First-principles data

At the rev-vdW-DF2 level, the (010) surface of YIn2N3 (space group Immm) (7.2 Å film) shows an electron affinity of 4.17 eV.
At the GGA-PBE level, the (11-20) surface of rhombohedral InCuPI (space group R3m) (slab thickness = 14.5 Å) shows an electron affinity of 3.94 eV.
According to HSE03, an isolated sheet of alpha-hafnium chloronitride (1-layer-thick film) has an electron affinity of 3.70 eV.
According to PBE0@PBE, the (010) surface of H-lanthanum orthoborate (space group P2<sub>1</sub>/m) (slab thickness = 7.7 Å) (remark: doubtful) has an electron affinity of 1.02 eV.
According to HSEsol, the (11-20) surface of trigonal InCu<sub>2</sub>AlO<sub>4</sub> (space group P-3m1) (slab thickness = 7.8 Å) has an electron affinity of 3.86 eV.
At the GGA-PBE level, the (100) surface of orthorhombic ordered Hf<sub>0.5</sub>Zr<sub>0.5</sub>O<sub>2</sub> (space group Cmmm) (slab thickness = 13.8 Å) shows an electron affinity of 3.62 eV.
According to HSE06@PBE, the (110) surface of chalcopyrite silver aluminium diselenide (slab thickness = 8.4 Å) has an electron affinity of 3.74 eV.
According to GGA-PBEsol, the (001) surface of MgO (space group Fm-3m) (10.5 Å film) has an electron affinity of 1.59 eV. When MgO (rocksalt, Fm-3m) is measured, the electron affinity is 0.85 eV (300 K).
At the HSE06@PBE level, the (0001) surface of hexagonal LaCl3 (space group P63/m) (8.7 Å film) shows an electron affinity of 1.52 eV.
At the DFT-LDA level, a thin film exposing the (100) face of gallium sesquioxide (approximately 12 Å thick, with In on the outermost Ga sites) shows an electron affinity of 5.14 eV.
At the GGA-PBE level, the (11-20) surface of rhombohedral ordered AlP<sub>0.6</sub>Sb<sub>0.4</sub> (space group R3m) (slab thickness = 6.1 Å) shows an electron affinity of 5.00 eV.
At the LAK level, a thin film exposing the (110) face of boron nitride (approximately 8 Å thick, with Al on the outermost B sites) shows an electron affinity of 2.53 eV.
At the GGA-PBEsol level, the (100) surface of orthorhombic ordered Sn<sub>0.5</sub>Ge<sub>0.5</sub>O<sub>2</sub> (space group Cmmm) (slab thickness = 6.5 Å) shows an electron affinity of 7.02 eV.
According to GGA-PBEsol, the (010) surface of orthorhombic AlGa<sub>2</sub>N<sub>3</sub> (space group Immm) (slab thickness = 8.3 Å) has an electron affinity of 3.68 eV.
At the LAK level, the (11-20) surface of rhombohedral ordered In<sub>0.8</sub>Al<sub>0.2</sub>P (space group R3m) (slab thickness = 8.2 Å) shows an electron affinity of 3.84 eV.
According to DFT-LDA, the (111) surface of antifluorite Li2Te (space group Fm-3m) (3.7 Å film) has an electron affinity of 1.92 eV.
According to GGA-PBE, the (10-10) surface of hexagonal TiSiC<sub>2</sub> (space group P6<sub>3</sub>mc) (slab thickness = 8.4 Å) has an electron affinity of 4.29 eV.
At the r²SCAN+D3(BJ) level, the (110) surface of cubic BAs (space group F-43m) (11.8 Å film) shows an electron affinity of 4.90 eV.
According to HSEsol, the (11-20) surface of rhombohedral ordered HgSe<sub>0.5</sub>Te<sub>0.5</sub> (space group R3m) (slab thickness = 6.7 Å) has an electron affinity of 4.25 eV.
According to HSE, the (11-20) surface of trigonal Hg<sub>2</sub>MgSTe<sub>2</sub> (space group P3m1) (slab thickness = 6.7 Å) has an electron affinity of 4.01 eV.
According to DFT-LDA, an isolated sheet of orthorhombic CdI<sub>2</sub>O<sub>6</sub> (space group P2<sub>1</sub>2<sub>1</sub>2<sub>1</sub>) (1-layer-thick film) has an electron affinity of 3.31 eV.
At the DFT-LDA level, a sheet of 3R-MoSe2 (space group R3m) (1 layer) shows an electron affinity of 4.00 eV.
According to revPBE, the (010) surface of monoclinic AlGa<sub>3</sub>P<sub>2</sub>As<sub>2</sub> (space group Cm) (slab thickness = 9.8 Å) has an electron affinity of 4.25 eV.
At the r²SCAN+rVV10 level, an isolated sheet of monoclinic Sb<sub>4</sub>SSe<sub>2</sub>Te<sub>3</sub> (space group Cm) (1-layer-thick film) (remark: doubtful) shows an electron affinity of 4.09 eV.